| Compound | Space group | measured | Functional | Remark | Result |
|---|---|---|---|---|---|
| Mg4FeO5 | Cm | - | r²SCAN+U | the magnetic order is undecided | largest atomic moment 3.49 μB; magnetisation 0.49 T; lead of parallel spins over the best other order 0.0 meV per magnetic atom |
| hexagonal trirubidium phosphide | P63/mmc | - | PBE | - | volume 42 Å³/atom |
| HgBF4 | P-6m2 | - | r2SCAN | - | net moment 0.0 μB/atom |
| triclinic PbGeF6 | P-1 | - | r2SCAN | - | volume 13 Å³/atom |
| rhombohedral TaCo3 | R-3m | - | r2SCAN | - | shear modulus 74 GPa; Young's modulus 203 GPa |
| RbCrF3 | I4/mcm | - | PBE | - | largest atomic moment 3.02 μB; magnetisation 0.00 T; lead of parallel spins over the best other order -15 meV per magnetic atom |
| orthorhombic Rb2PdBi2 | Cmcm | - | HSE06 | - | theoretical band gap 0.8 eV |
| orthorhombic Ca3Pt3CuAs4 | Pmmm | - | r2SCAN | - | energy of formation -0.9 eV/atom |
| monoclinic Hf2IrGe | P21/m | - | PBE | - | volume 19 Å³/atom |
| trigonal GdAlSi2 | P-3m1 | - | r2SCAN | - | volume 20 Å³/atom |
| orthorhombic Y2FeSbO7 | Imma | Y2FeSbO7 (pyrochlore, Fd-3m): density = 5.811 g/cm³ (powder, calculated from X-ray cell) | r²SCAN+U | - | density 5.79 g/cm³; energy above competing phases -2 meV/atom |
| Yb2AlTaO6 | Fm-3m | - | HSE06 | - | theoretical least direct gap 2.35 eV |